Computed values

compound; space group; case; functional; remark; result
MgIrGe; P4/nmm; -; MACE-MPA-0 (machine-learned potential); without LO-TO splitting; highest phonon wavenumber at q = 0 (without LO–TO splitting) 290 1/cm
Nb2WSi2; P4/mbm; (100) face, 9.8 Å thick film; HSE06 hybrid DFT; -; work function φ 4.45 eV
Co3NiSe8; C2/m; -; r²SCAN+rVV10; -; "unit-cell edge length a 10.16 Å; b-axis length 6.978 Å; c-axis lattice parameter 7.872 Å; crystallographic density Dx 6.733 g cm⁻³; mean nearest-neighbour distance 2.353 Å; ∠(a, c) of the conventional cell 129.9 degrees"
La8Ga2Si; P-1; neutral Ga interstitial, 33-atom cell, from the pure elements; DFT (PBEsol); -; ΔEf -0.54 eV